We ran PBE on TaSiC$_2$ [P-4m2] and found that its density is 7.747 g/cm³, its mean distance to the nearest neighbour is 1.976 Å, its lattice constant a is 3.228 Å, its lattice constant c is 4.794 Å and its mean distance from the Ta site to its 4 nearest neighbours is 2.087 Å.
We ran MACE-MPA-0 (machine-learned potential) on Ba$_2$TiPbO$_6$ [Amm2] and found that its lowest optical phonon at the zone centre (negative if imaginary) is 67.66 cm⁻¹.